First-principles data

TaWB$_3$ [Cmcm] / DFT-r2SCAN / shortest B–B bond length: 1.79 angstrom / nearest-neighbour W–B distance: 2.28 angstrom / nearest-neighbour Ta–B distance: 2.41 angstrom
Sc$_2$HfRh$_5$Si$_2$ [P4/mbm] / DFT-r2SCAN / ε$_2$^inter(0.5 eV): 41 / ε$_2$^inter(0.75 eV): 38 / ε$_2$^inter(1 eV): 25 / ε$_2$^inter(1.25 eV): 20 / ε$_2$^inter(1.5 eV): 15 / ε$_2$^inter(2 eV): 13
Pd$_5$In [Cmmm] / DFT-r2SCAN / R(450 nm): 57 % / R(550 nm): 62 % / R(633 nm): 66 % / R(650 nm): 66 %
CuNpO2(TeO3)2 [P-1] / r2SCAN+U+rVV10 / EFG tensor eigenvalue V$_{zz}$ for Cu: -11.2 ×10²¹ V/m² / η of the EFG at Cu: 0.19 / magnitude of the Cu quadrupole coupling constant: 59.4 MHz / highest zero-field quadrupole resonance frequency of the Cu nuclei: 29.9 MHz / EFG tensor eigenvalue V$_{zz}$ for Te: -47.4 ×10²¹ V/m² / η of the EFG at Te: 0.22
ordered Hf$_{0.5}$Ti$_{0.5}$Mn$_2$ [R3m] / DFT-r2SCAN / magnetic moment per atom: 0.67 μB/atom
RbTlGeOSeS [C2/m] / r2SCAN+rVV10 / conduction-band density-of-states effective mass: 1.8 mₑ / conduction-band effective DOS at 300 K: 6.1e+19 cm⁻³ / energy separation to the next conduction band: 0.60 eV / m$_h$*: 0.63 mₑ / valence-band density-of-states effective mass: 4.4 mₑ / effective valence band density of states (300 K): 2.3e+20 cm⁻³
MnMg₂SrH₈ [P3̄m1, No. 164] / DFT-r2SCAN / formation enthalpy: -0.36 eV atom⁻¹
NpPS [Cm] / DFT-HSE06 / calculated bandgap: 0.21 eV
NiAl2 [I4/mmm] / DFT-r2SCAN / occupation n_3d per Ni atom: 8.9 / nickel 3d band centre (filled states only, Fermi level at zero): -2.42 eV / occupation n_3p per Al atom: 2.2 / aluminum 3p band centre (filled states only, Fermi level at zero): -3.52 eV
Ca$_2$CoGa$_4$Ge$_2$ [I4/mmm] / DFT-r2SCAN / occupation n_3d per Co atom: 8.1 / cobalt 3d band centre (filled states only, Fermi level at zero): -1.46 eV / occupation n_4s per Ga atom: 1.1 / gallium 4s band centre (filled states only, Fermi level at zero): -6.62 eV / occupation n_4p per Ga atom: 2.1 / gallium 4p band centre (filled states only, Fermi level at zero): -4.00 eV
SrSc$_2$MgAu$_4$ [R$\bar{3}$m] / DFT-r2SCAN / calculated bandgap: 0.00 eV
Na$_3$CrNp$_2$S$_6$ [C2/m] / DFT-r2SCAN / cell volume per atom: 22.2 A^3/atom
MgPd3 [P63/mmc] / DFT-r2SCAN / formation enthalpy: -0.45 eV atom⁻¹
ZnGa$_8$ [I4/mmm] / DFT-r2SCAN / bare Drude plasma energy: 11.69 eV / minimum unscreened plasma energy over polarizations: 10.78 eV / lowest bulk plasmon energy: 13.56 eV / −ε′/ε″ (633 nm): 3.0 / solar-weighted absorptance of an optically thick sample: 7 % / daylight transmittance of a 10 nm film: 11 %
Sr$_3$Ag$_9$In$_2$ [Immm] / DFT-r2SCAN / ε$_1$ at 633 nm: -14 / ε$_2$ at 633 nm: 12
RbMnBr$_2$F [P4/mmm] / r2SCAN+U+rVV10 / calculated E$_g$ (direct): 4.42 eV
ordered KCd$_{0.5}$Zn$_{0.5}$Cl$_3$ [R$\bar{3}$] / r2SCAN+rVV10 shifted to the HSE06 gap / optical absorption edge at 1 μm⁻¹ (direct transitions only): 4.23 eV / calculated onset–gap separation (E$_{onset}$ − E$_{gap}$): 0.49 eV / optical absorption edge at 10 μm⁻¹ (direct transitions only): 5.06 eV / 589 nm absorption coefficient due to k-conserving transitions: 0.00 per μm / η$_{max}$ of an ideal 0.5 μm thick solar cell (direct transitions only): 0.0 %
UTl₃Se₃ [P2₁/m, No. 11] / r2SCAN+rVV10 / N(E$_F$) with SOC: 0.31 per eV per atom
HgMn$_4$Cl$_8$ [C2/m] / r2SCAN+U / effective valence band density of states (300 K): 3e+20 cm⁻³ / energy separation to the next valence band of the same spin: 1.78 eV / energy offset to the valence-band maximum of the other spin channel: 0.01 eV
K2HgGeCl6 [R3] / DFT-HSE06 / calculated bandgap: 1.81 eV
Sr3Pd7Sb2 [P2/m] / DFT-HSE06 / calculated E$_g$ (with SOC): 0.00 eV
Pd16Se7 [I-43m] / DFT-r2SCAN / CIELAB lightness L*: 73 / redness (a*): 2 / b* value: 7 / chroma in the CIE L*a*b* colour space: 7
Hf2ZrNi4Bi2Sb2 [I-42m] / DFT-HSE06 / calculated E$_g$ (direct): 1.21 eV / calculated E$_g$ (with SOC): 0.61 eV / calculated minimum direct band gap with spin-orbit coupling: 1.17 eV
CoPaTe$_2$ [R3m] / r2SCAN+rVV10 / conduction-band density-of-states effective mass: 5.7 mₑ / conduction-band effective DOS at 300 K: 3.4e+20 cm⁻³ / splitting between the lowest CB and the next like-spin CB: 0.14 eV / energy separation to the opposite-spin conduction band minimum: 0.10 eV / m$_h$*: 7.8 mₑ / valence-band density-of-states effective mass: 8.5 mₑ